Calculated properties

Compound, Symmetry, Theory, Atomic volume [Å^3/atom]
NbVAs2, Pnma, r²SCAN, 16.6
monoclinic KCaPS4, P2_1/m, r²SCAN+rVV10, 24.3